Computed values

formula; space group; method; result
tetragonal Hf4CuAg intermetallic; P4/mmm; DFT (r2SCAN); "L* 77; redness (a*) 0.00; CIELAB b* -3; CIELAB chroma 3"
hexagonal manganese copper aluminum carbide Mn4CuAlC2; P-6m2; DFT (r2SCAN); ΔEf -0.09 eV per atom